Computed values

According to GGA-PBEsol, the (11-20) surface plane of Ti₅Pt₃ [P6₃/mcm, hexagonal] has a work function φ of 3.6 eV. At the r²SCAN level, InNbS₂ [P-6m2, hexagonal] shows a crystal density of 5.41 g/cm³, a ΔE vs. competing phases of -25 meV per atom, a cohesive energy (E_coh) of 4.73 eV per atom and a D(EF) of 0.38 per eV per atom. At the r²SCAN level, AgNbO₃ [Pmc2₁, orthorhombic] shows a crystal density of 6.72 g/cm³ and a cohesive energy (E_coh) of 5.64 eV per atom. In the lab, AgNbO3 (phase not stated) shows a density of 6.8 g/cm³ (theoretical (X-ray) density). At the r2SCAN+rVV10 level, MoTeSe [Pnma] shows a crystal density of 7.01 g/cm³, a ΔE vs. competing phases of 23 meV per atom and a cohesive energy (E_coh) of 4.24 eV per atom. At the r²SCAN level, Al₄GeO₈ [P2₁, monoclinic] shows a modulus of rigidity of 79 GPa and an elastic modulus (E) of 205 GPa. At the Boltzmann equation in r2SCAN+U level, ZnFeGaO₄ [Imma, orthorhombic] (temperature: 300) shows a mean fractional linewidth ⟨Γ/ω⟩ at T = 300 K from the r2SCAN+U phonon Boltzmann equation of 1.73 % and a wave-like tunneling fraction of the lattice thermal conductivity at 300 K from the Boltzmann transport equation with r2SCAN+U of 2.28 %. According to r2SCAN+U, MnAlF₅ [Cmcm, orthorhombic] has an E_form of -3.5 eV per atom. At the Boltzmann equation in r2SCAN level, K₂NiP₂ [Cmcm, orthorhombic] (temperature: 300) shows a directionally averaged lattice contribution to the thermal conductivity at 300 K (DFT, r2SCAN) of 1.61 W/mK, a lattice thermal conductivity along the least conductive direction at 300 K (BTE, r2SCAN) of 1.13 W/mK, an anisotropy factor κ_lat(max)/κ_lat(min) at T = 300 K from the BTE with the r2SCAN meta-GGA of 2.00, an average phonon broadening relative to mode frequency at 300 K from the BTE with the r2SCAN functional of 2.74 % and a fraction of the phonon thermal conductivity carried by interband tunneling at 300 K (r2SCAN BTE) of 8.67 %. According to HSE, RaNiO(O₂) [P2₁/m, monoclinic] has a calculated minimum direct energy gap of 3.42 eV, a crystal density of 7.05 g/cm³ and a ΔE vs. competing phases of 196 meV per atom. According to ensemble Monte Carlo (on r2SCAN's valleys corrected by HSE06), MgIn₂GeP₄ [I-4, tetragonal] (bands: hse06, direction: fastest, kelvin: 300, field: 100, length: 50) has a Monte Carlo electron mobility along the field of 1300 cm2/V·s. At the r²SCAN level, MgIrSbS₃ [P2₁, monoclinic] shows a r2SCAN electronic dielectric constant of 11.36. According to HSE, CuAuSiTe₃ [Cc, monoclinic] has a calculated Eg of 0.5 eV. According to HSE, PdPt₃Si₄S₄ [R3, rhombohedral] has a calculated minimum direct energy gap of 1.96 eV. At the r²SCAN level, La₂NiRh₃ [R-3m, rhombohedral] (no spin) shows an E_form of -0.7 eV per atom. At the Boltzmann equation in r2SCAN level, BeAl2O4 [Fd-3m] (temperature: 300, grain: 20) shows an orientation-averaged phonon thermal conductivity at 300 K from r²SCAN Boltzmann transport calculations of 34.95 W/mK, a lattice thermal conductivity along the least conductive direction at 300 K (BTE, r2SCAN) of 34.95 W/mK, an anisotropy factor κ_lat(max)/κ_lat(min) at T = 300 K from the BTE with the r2SCAN meta-GGA of 1.00, an average phonon broadening relative to mode frequency at 300 K from the BTE with the r2SCAN functional of 0.55 %, a fraction of the phonon thermal conductivity carried by interband tunneling at 300 K (r2SCAN BTE) of 2.60 % and a r²SCAN κl,avg at T = 300 K and grain size d = 20 nm of 12.5 W/mK. As measured, BeAl2O4 (alexandrite, Pnma) has a thermal conductivity of 0.23 W/(cm K) (300 K). According to the RPA on the rivals' mixture (on r2SCAN's orbitals), BiScS3 [R3m] has an energy relative to the competing phase assemblage in the random-phase approximation of 87 meV per atom.